Computed values

## tetragonal B$_7$N$_4$P$_3$ [No. 119]
TASK results
electron effective mass: 0.78 m_0

## rhombohedral magnesium silicofluoride [No. 148]
r2SCAN meta-GGA results
electron effective mass: 0.56 m_0

## monoclinic calcium metatantalate [No. 12]
DFT (PBEsol) results
electron effective mass: 1.18 m_0

## tetragonal Sc$_2$O$_2$BrI [No. 99]
DFT-LDA results
electron effective mass: 2.50 m_0